First-principles data

Y4GeSbSe2 (space group P2/m)
functional: r2SCAN+rVV10
bulk modulus: 73 GPa

barium bismuth oxide (Ba3Bi2O) (space group Cmcm)
functional: r2SCAN+rVV10
bulk modulus: 33 GPa

ErCd2 intermetallic (space group P6/mmm)
functional: r2SCAN meta-GGA
bulk modulus: 64 GPa

MgTa4Rh5 intermetallic (space group P4/mmm)
functional: r2SCAN meta-GGA
bulk modulus: 205 GPa

MnCrTi3P6O24 (space group P1)
functional: r2SCAN+U
bulk modulus: 113 GPa

Sc4Ru3Rh intermetallic (space group I4/mmm)
functional: r2SCAN meta-GGA
bulk modulus: 152 GPa

Y2PdZn3Ga4 intermetallic (space group P-4m2)
functional: r2SCAN meta-GGA
bulk modulus: 93 GPa

CaRhGa (space group P4/nmm)
functional: r2SCAN meta-GGA
bulk modulus: 59 GPa

Cu3Au-type ZnPt3
functional: r2SCAN meta-GGA
bulk modulus: 236 GPa

Y5GeSe4 (space group Immm)
functional: r2SCAN meta-GGA
bulk modulus: 79 GPa

Pt2CdZn (space group P4/mmm)
functional: r2SCAN meta-GGA
bulk modulus: 176 GPa

Sc3Ni2In3 (space group P-62m)
functional: r2SCAN meta-GGA
bulk modulus: 93 GPa

CaScGa2 (space group P4/mmm)
functional: r2SCAN meta-GGA
bulk modulus: 58 GPa

Ba2MgAu (space group R3m)
functional: r2SCAN+rVV10
bulk modulus: 16 GPa

Sr2ZrSnO6 (space group Fm-3m)
functional: r2SCAN meta-GGA
bulk modulus: 168 GPa

Co2Ni2Cu intermetallic (space group P-3m1)
functional: r2SCAN meta-GGA
bulk modulus: 207 GPa